Simulation summary

La2YIn3Te6 (space group C2/m), neutral Te-on-In antisite (site 1 of 2), 36-atom cell
functional: HSE06
theoretical largest gap near E_F: 0.600 eV
theoretical energy gap between occupied and unoccupied states: 0.000 eV

rhombohedral Zn2CdMg3S6 (space group R3m, #160), neutral Mg-site vacancy (site 2 of 3), 48-atom cell
functional: HSE06
theoretical largest gap near E_F: 2.248 eV
theoretical energy gap between occupied and unoccupied states: 0.454 eV
net magnetic moment of the simulation cell (spin only): 2 μ_B
maximum local spin moment: 0.368 μ_B

rhombohedral Cd3BeS2Te2 (space group R3m, #160), (11-20) facet, 6.3 Å film
functional: HSE06
electron affinity: 3.60 eV

monoclinic AlZr4Ge7 (space group C2, #5), neutral Ge-site vacancy (site 1 of 5), 48-atom cell
functional: r2SCAN+SOC
density of states within about 0.4 eV of the Fermi energy: 0.280 states/eV per atom

orthorhombic ZnCu2O3 (space group Pmmn, #59), (100) facet, 3.9 Å film
functional: PBEsol
electron affinity: 5.39 eV

tetragonal Pd9MnTi2 (space group P4/mmm, #123), Mg at the Mn position, 1 in 4
functional: r2SCAN
lattice parameter a: 3.898 angstrom
unit-cell parameter c: 11.72 angstrom
average distance from the dopant site to its 12 nearest neighbors: 2.798 angstrom
per-atom volume change ΔV/V_0: 0.193 %

orthorhombic Ag2ClF2 (space group Fddd, #70), (001) facet, 7.1 Å film
functional: r2SCAN+D3(BJ)-ATM
surface formation energy: 0.34 J m-2

monoclinic Ga2In2P3As (space group Cm, #8), Cd at the In position (next to 4 P), 1 in 8
functional: r2SCAN+rVV10
theoretical largest gap near E_F: 0.824 eV
theoretical energy gap between occupied and unoccupied states: 0.000 eV

KNbO3 (space group P4mm), Na substituting for K, 1 in 8
functional: HSE06
theoretical largest gap near E_F: 2.979 eV
theoretical energy gap between occupied and unoccupied states: 2.979 eV

trigonal PtSSe (space group P3m1, #156), P at the S position (site 3 of 4), 25% P
functional: LDA
density of states within about 0.4 eV of the Fermi energy: 0.239 states/eV per atom

orthorhombic BiAuCa (space group Cmc2_1, #36), neutral Ca-site vacancy, 24-atom cell, from the pure elements
functional: PBEsol
defect formation enthalpy ΔH_f: 2.33 eV

orthorhombic VMgO3 (space group Cmcm, #63), S at the O position (2-fold site), 1 in 24
functional: LDA
net magnetic moment of the simulation cell (spin only): 8 μ_B
maximum local spin moment: 1.167 μ_B

triclinic Zn2SnCs2Te4 (space group P-1, #2)
functional: HSE06
theoretical largest gap near E_F: 0.970 eV
theoretical energy gap between occupied and unoccupied states: 0.970 eV

tetragonal Pd4P (space group I4_1/a, #88), (110) facet, 7.2 Å film
functional: r2SCAN
density of states within about 0.2 eV of the Fermi energy: 0.477 states/eV per atom

tetragonal MnY2S4 (space group I4_1/amd, #141), La at the Y position, 1 in 8
functional: mBEEF
net magnetic moment of the simulation cell (spin only): 20 μ_B
maximum local spin moment: 4.475 μ_B

tetragonal Pd6TaMg (space group P4/mmm, #123), In at the Mg position, 1 in 4
functional: MACE-MPA-0 (machine-learned potential)
energy of substitution: 0.19 eV

CoNi3Ge2Si2 (space group Amm2), Ir substituting for Co, 1 in 4
functional: MACE-MPA-0 (machine-learned potential)
energy of substitution: 0.02 eV

Pd3NiSe4 (space group P42/m), Cr substituting for Pd (site 1 of 2), 1 in 12
functional: PBEsol
net magnetic moment of the simulation cell (spin only): 3.982 μ_B
maximum local spin moment: 3.365 μ_B

cubic BiNiIn (space group F-43m, #216)
functional: HSE06
theoretical energy band gap: 0.00 eV

Li2PdSb (space group F-43m), neutral Li-on-Sb antisite, 32-atom cell, from the pure elements
functional: HSE06
remark: doubtful: it includes the strain energy of another functional's geometry
defect formation enthalpy ΔH_f: 1.59 eV

cubic Ga4ZnMnO8 (space group F-43m, #216)
functional: BEEF-vdW
magnetization M: 0.36 Bohr magnetons per atom

hexagonal Co3Rh (space group P6_3/mmc, #194), (0001) facet, 8.1 Å film
functional: HSE06
remark: doubtful: the cells may be in different spin or electronic states, so their differences needn't come from the stated change
work function: 4.44 eV

2H-AlCuO2 (space group P6_3/mmc, #194), (10-10) facet, 12.3 Å film
functional: HSE06
theoretical lowest direct bandgap: 3.618 eV

cubic double perovskite NbAlSr2O6, Na at the Al position, 1 in 4
functional: PBEsol
remark: doubtful: the moment doesn't fit the electron count, so bands are partly filled on this k-mesh
theoretical largest gap near E_F: 2.993 eV
theoretical energy gap between occupied and unoccupied states: 0.000 eV